Simulation summary

When BaPt2Zn2 (space group I4/mmm) is calculated with AM05 (remark: doubtful: it includes the strain energy of another functional's geometry), the formation energy per atom is -0.53 eV per atom.
When Ru2FeAl (space group R-3m) is calculated with r²SCAN, the near-Fermi-level density of states (DOS, window half-width ≈ 0.4 eV) is 0.553 states/eV per atom and the maximum spin magnetic moment on a single atom is 3.061 Bohr magnetons.
We ran PET-OMAD-S (machine-learned potential) on Ti substituting for Zr in Hf2ZrRhAu2Al3 (space group Amm2) (1 in 4) and found that its energy of substitution is 0.62 eV.
When HfSc5Ru8In2 (space group P2/m) is calculated with PET-OMat-S (machine-learned potential), the polycrystalline shear wave velocity is 2.630 km s⁻¹ and the θ_D from elastic constants is 343.2 K.
When ilmenite-type MgSiO3 is calculated with DD-r2SCANH, the theoretical max. energy gap near E_F is 10.23 eV and the theoretical highest occupied to lowest unoccupied eigenvalue gap is 10.23 eV. When MgSiO3 (enstatite, Pbca) is measured, the band gap is 8.8 eV (300 K, normal-incidence specular reflectance).
When Ni3InAl2 (space group P4/mmm) is calculated with HSE, the theoretical E_gap is 0.00 eV.
We ran GGA-PBEsol on a (010)-oriented surface of Pd5Se4 (space group P21/c) (thickness t = 4.6 Å) and found that its mean NN distance is 2.407 Å, its separation of the film's two opposite outermost atomic planes is 3.865 Å and its shortest interatomic distance d_min is 2.395 Å.
When the (110) surface of TiNb2Mo (space group F-43m) (4.5 Å film) is calculated with mBEEF (remark: doubtful: it includes the strain energy of another functional's geometry), the E_surf is 2.15 J/m^2.
When a sheet of CoBr2 (space group P-3m1) (4 ML) is calculated with vdW-DF-cx+U+SOC, the net spin moment is 1.00 μB per atom.
When Ta2W2Ir (space group I4/mmm) is calculated with rMS-RPBEl, the theoretical E_gap is 0.00 eV.
When Y2Ga6As3N5 (space group Amm2) is calculated with mBEEF (remark: doubtful: it includes the strain energy of another functional's geometry), the mixing enthalpy with respect to Pmm2 YGa3N4 and Pmm2 YGa3As4 is 137.2 meV atom⁻¹.
When C substituting for O (C_O) (1-fold site) in tetragonal perovskite PbTiO3 (site fraction 1/18) is calculated with Hartree-Fock (remark: doubtful: it relaxed to a cell whose proportions differ from the given one's by over 8%), the net magnetic moment of the simulation cell (spin only) is 2 Bohr magnetons and the maximum spin magnetic moment on a single atom is 1.976 Bohr magnetons.
When Ni substituting for Ru in Sc3RuAl2 (space group P4/mmm) (1 in 4) is calculated with r²SCAN, the near-Fermi-level density of states (DOS, window half-width ≈ 0.4 eV) is 0.417 states/eV per atom.
We ran r²SCAN on a (010)-oriented surface of Sc6Ir5Pt (space group Cmmm) (thickness t = 19.9 Å) and found that its E_surf is 2.09 J/m^2.
When the (110) surface of Y2ZnIn (space group P4/mmm) (5.1 Å film) is calculated with HSE (remark: doubtful), the near-Fermi-level density of states (DOS, window half-width ≈ 0.2 eV) is 0.899 states/eV per atom.
When Ge substituting for B (Ge_B) in KBO2 (space group R-3c) (site fraction 1/12) is calculated with MACE-MPA-0 (machine-learned potential), the energy of substitution is 3.88 eV.
When a neutral missing Y atom (v_Y) in YGaGe (space group P3m1) (24-atom simulation cell) is calculated with optB88-vdW, the near-Fermi-level density of states (DOS, window half-width ≈ 0.4 eV) is 0.291 states/eV per atom.
We ran GGA-PBEsol on Hf2RuSi2 (space group P4/mbm) and found that its near-Fermi-level density of states (DOS, window half-width ≈ 0.2 eV) is 0.344 states/eV per atom, its G_Hill is 96.32 GPa, its aggregate Young's modulus Y (VRH) is 247.3 GPa, its C11 is 286.0 GPa, its C12 is 190.9 GPa and its C13 is 123.7 GPa.
When a (100)-oriented surface of Nb3N (space group Pnma) (thickness t = 8.2 Å) is calculated with GGA-PBEsol, the work function φ is 3.73 eV.
We ran GGA-PBEsol on Y2ZrCo2 (space group Immm) and found that its formation energy per atom is -0.22 eV per atom.
We ran r2SCAN+SOC on NbCu2 (space group I4/mmm) (remark: doubtful: it includes the strain energy of another functional's geometry) and found that its formation energy per atom is 0.07 eV per atom.
When a neutral missing Ti atom (v_Ti) (site 1 of 2) in BaSr2Ti3O9 (space group P-3m1) (30-atom simulation cell) is calculated with r²SCAN, the mean outward displacement of first-shell atoms from the defect site is 0.180 Å and the largest displacement of a host atom is 0.229 Å.
We ran r²SCAN on a (100)-oriented surface of La2Cu2Ga (space group Immm) (thickness t = 6.4 Å) and found that its mean NN distance is 2.695 Å, its separation of the film's two opposite outermost atomic planes is 4.434 Å and its shortest interatomic distance d_min is 2.377 Å.
We ran DFT-LDA on a (110)-oriented surface of ZrV2Ru3 (space group P4/mmm) (thickness t = 6.3 Å) and found that its near-Fermi-level density of states (DOS, window half-width ≈ 0.2 eV) is 1.115 states/eV per atom.